First-principles data

compound; symmetry; case; functional; remark; result
an adlayer of atomic C on Si-terminated MnP-type RhSi(011) (axes b < a < c); -; 1.58 nm² cell; rev-vdW-DF2; the surface itself rearranges; "work function at a coverage of 10.1 per nm² 4.92 eV; Δq_Bader per adsorbate (mean, negative for electron gain) at 10.1 nm⁻² -1.63 e"
WC; P-6m2; free-standing 0.65 nm diameter [10-10] nanowire, 16 atoms per repeat, as W8C8; PBEsol on rescaled r2SCAN geometries; "this method missed its lab check on elements' work functions; counted from a Fermi level inside its gap"; work function Φ 4.46 eV
an adlayer of atomic F on Si-terminated TaSi2(10-12); -; 1.53 nm² cell; rev-vdW-DF2; "the surface itself rearranges; at best metastable in rev-vdW-DF2; may be far too high, as forms that rebuild the surface were set aside"; "work function at a coverage of 21.0 per nm² 6.74 eV; Δq_Bader per adsorbate (mean, negative for electron gain) at 21.0 nm⁻² -0.84 e"
atomic silicon adsorbed as a layer on Ir(211); -; surface cell area 1.09 nm²; rev-vdW-DF2; -; "work function at a coverage of 12.8 per nm² 4.77 eV; Δq_Bader per adsorbate (mean, negative for electron gain) at 12.8 nm⁻² 0.66 e"